Crystal & Symmetry & System & Theory & Remark & Result & experiment \\
\hline
Nb6AsP5 & Imm2 & (010) surface, 10.1 Å film & r2SCAN meta-GGA & - & density of states within about 0.2 eV of the Fermi energy 0.494 states/eV per atom & - \\
CuFeSe2 & P3m1 & (11-20) surface, 5.9 Å film & DFT (PBEsol) & - & density of states within about 0.2 eV of the Fermi energy 0.499 states/eV per atom; near-EF spin polarization 73.95 %; largest atomic spin magnetic moment 2.549 μ_B & - \\
ThCr2Si2-type LaPd2As2 & - & (100) surface, t_film = 8.5 Å & RPBE & doubtful & density of states within about 0.2 eV of the Fermi energy 0.498 states/eV per atom & - \\
CoNi intermetallic & No. 166 & (11-20) surface, t_film = 7.3 Å & DFT-LDA & - & density of states within about 0.2 eV of the Fermi energy 1.390 states/eV per atom; largest atomic spin magnetic moment 1.838 μ_B & - \\
CaSi & - & (001) film, about 10 Å thick & DFT (PBE) & doubtful & density of states within about 0.2 eV of the Fermi energy 0.252 states/eV per atom & - \\
SnAl2 intermetallic & No. 180 & - & DFT (PBEsol) & - & density of states within about 0.2 eV of the Fermi energy 0.462 states/eV per atom & - \\
rock-salt TiN & Fm-3m & - & DFT (PBE) & - & density of states within about 0.2 eV of the Fermi energy 0.407 states/eV per atom; mean carrier speed at the Fermi energy 7.253 10⁵ m/s & - \\
Cu & - & - & rSCAN & - & density of states within about 0.2 eV of the Fermi energy 0.281 states/eV per atom; mean carrier speed at the Fermi energy 11.59 10⁵ m/s & - \\
GaSbTe3 & No. 160 & - & PBEsol+D3 & - & density of states within about 0.2 eV of the Fermi energy 0.332 states/eV per atom & - \\
YNi2B2C & No. 139 & (100) surface, t_film = 3.5 Å & RPBE & - & density of states within about 0.2 eV of the Fermi energy 0.516 states/eV per atom & - \\
B31 NiSi & - & (100) surface, t_film = 10.2 Å & DFT (PBEsol) & - & density of states within about 0.2 eV of the Fermi energy 0.433 states/eV per atom & - \\
Ta3Ti intermetallic & No. 65 & - & DFT-LDA & - & density of states within about 0.2 eV of the Fermi energy 1.675 states/eV per atom; mean carrier speed at the Fermi energy 3.335 10⁵ m/s & - \\
Pt2GeSi & No. 11 & (010) surface, t_film = 5.5 Å & RPBE & - & density of states within about 0.2 eV of the Fermi energy 0.472 states/eV per atom & - \\
NiAl intermetallic & No. 166 & (11-20) surface, t_film = 6.8 Å & DFT-LDA & - & density of states within about 0.2 eV of the Fermi energy 0.647 states/eV per atom & - \\
YIn3 intermetallic & - & (111) thin film, roughly 10 Å in thickness, outermost In sites occupied by Tl & WC & doubtful & density of states within about 0.2 eV of the Fermi energy 0.540 states/eV per atom & - \\
β-SrSi2 & - & (110) surface, t_film = 6.2 Å & DFT (PBEsol) & - & density of states within about 0.2 eV of the Fermi energy 0.366 states/eV per atom & - \\
MnRh intermetallic & No. 221 & - & DFT (PBEsol) & - & density of states within about 0.2 eV of the Fermi energy 0.766 states/eV per atom; mean carrier speed at the Fermi energy 4.104 10⁵ m/s; near-EF spin polarization 76.34 %; largest atomic spin magnetic moment 3.385 μ_B & MnRh (tetragonal CuAu (L1_0) type, P4/mmm): ordered moment 2.3 μB (for Mn, 77 K, neutron diffraction) \\
nickel sulfide Ni3S2 & No. 155 & - & RPBE & - & density of states within about 0.2 eV of the Fermi energy 0.426 states/eV per atom & - \\
δ-Pd2Al3 & - & (0001) surface, t_film = 5.2 Å & DFT (PBE) & - & density of states within about 0.2 eV of the Fermi energy 0.366 states/eV per atom & - \\
In2Ga intermetallic & No. 69 & - & DFT (PBEsol) & - & density of states within about 0.2 eV of the Fermi energy 0.386 states/eV per atom; mean carrier speed at the Fermi energy 12.18 10⁵ m/s & - \\
scandium nitride ScN & - & (110) thin film, roughly 10 Å in thickness, outermost Sc sites occupied by Zr & DFT-LDA & - & density of states within about 0.2 eV of the Fermi energy 0.390 states/eV per atom & - \\
orthorhombic OsB2 & - & (100) surface, t_film = 7.2 Å & MS2 & - & density of states within about 0.2 eV of the Fermi energy 0.314 states/eV per atom & - \\
Ni3Al4 & C2/m & (001) surface, 13.6 Å film & vdW-DF-cx & doubtful & density of states within about 0.2 eV of the Fermi energy 0.510 states/eV per atom & - \\
PtGa & P213 & (001) surface, 7.5 Å film & r2SCAN meta-GGA & - & density of states within about 0.2 eV of the Fermi energy 0.335 states/eV per atom & - \\
zirconium nickel phosphide Zr2NiP & No. 11 & - & DFT-LDA & - & density of states within about 0.2 eV of the Fermi energy 0.746 states/eV per atom & - \\
W & - & (311) surface, t_film = 4.8 Å & DFT (PBE) & - & density of states within about 0.2 eV of the Fermi energy 0.947 states/eV per atom & - \\
CuNi3 intermetallic & - & (111) thin film, with a thickness of about 8 Å & r2SCAN meta-GGA & - & density of states within about 0.2 eV of the Fermi energy 1.019 states/eV per atom; near-EF spin polarization -75.11 %; largest atomic spin magnetic moment 0.707 μ_B & - \\
fcc Ir & Fm-3m & - & PBEsol+SOC & - & density of states within about 0.2 eV of the Fermi energy 0.959 states/eV per atom; mean carrier speed at the Fermi energy 7.128 10⁵ m/s & - \\
tungsten arsenide WAs2 & No. 12 & - & revPBE & - & density of states within about 0.2 eV of the Fermi energy 0.401 states/eV per atom & - \\
calcium copper oxide Ca2CuO3 & No. 71 & - & LDA+U & - & density of states within about 0.2 eV of the Fermi energy 0.115 states/eV per atom & - \\
ThTl3 & - & (111) film, about 11 Å thick, with La for the outermost Th & DFT (PBEsol) & doubtful & density of states within about 0.2 eV of the Fermi energy 0.634 states/eV per atom & - \\
bcc Fe & Im-3m & (001) surface, 18.4 Å film & DFT (PBE) & - & density of states within about 0.2 eV of the Fermi energy 1.065 states/eV per atom; near-EF spin polarization 6.55 %; largest atomic spin magnetic moment 2.942 μ_B & - \\